First-principles data

Interstitial Ni diffusion in hexagonal HfB₂ (hafnium boride) (P6/mmm, no. 191) was studied in r²SCAN (remark: not checked against measurements; may not be converged with the cell's size), where its dissolution energy of Ni at the rate-limiting saddle point (reference: bulk nickel) equals 8.10 eV.
Interstitial Cd diffusion in hexagonal TaN (tantalum nitride) (P6̄2m, no. 189) was studied in PBEsol on r2SCAN geometries (remark: not checked against measurements; may not be converged with the cell's size), where its dissolution energy of Cd at the rate-limiting saddle point (reference: bulk cadmium) equals 13.82 eV.